Task: estimate the HISS result for HfZrNiS4 [Cm] (+1% biaxial strain in the (001) plane).
Answer: calculated energy band gap 1.2 eV

Q: What does PET-OMAD-S (machine-learned potential) give for SnZn2Ti [P4/mmm, no. 123]?
A: The frequency of the lowest Γ-point optical mode (negative values denote imaginary frequencies) is 109.5 1/cm.